Computed values

At the derived from the filling of voids (a learned potential's choice of filling) level, tetragonal FeVSbO6 (space group P42nm, No. 102) shows a capacity on filling it with Li of 158 mAh/g.
According to r2SCAN+U, CaNi4O8 (space group R-3m) has a capacity on filling it with Li of 129 mAh/g.